First-principles data

Compound  System  Method  Remark  Step in the planar-averaged electrostatic potential, upper vacuum minus lower [V]
monolayer of MoS2 atop a polar Al2Se3 monolayer isostructural with α-In2Se3  √3×√3 polar layer rotated 30° and strained to the 2×2 MoS2 lattice, with its polarization and tetrahedrally coordinated side toward the overlayer  HSE06-D3(BJ) on r2SCAN+rVV10 geometries  not checked against measurements  1.950